Neutral V_O (site 1 of 3) in monoclinic YLaO3 (C2/m, monoclinic) (relative to the pure elements, supercell of 30 atoms) was studied in DFT-PBEsol, where its defect formation energy equals 6.61 eV.
A 2D slab of BiSb3SeTe5 was studied in DFT-PBEsol, where its E_vac − E_VBM equals 4.98 eV.